Calculated properties

α-boron suboxide / PBEsol / E_f: -0.7 eV/atom